DFT results

orthorhombic MgAg2SiS4 (Pmn2_1) / r2SCAN+D4 / electron effective mass m* 0.26 m₀
orthorhombic ordered Si0.5Ge0.5C7 (Imm2), +3% biaxial strain in the (001) plane / PET-OMAD-S (machine-learned potential) / average volume per atom 7.3 Å³/atom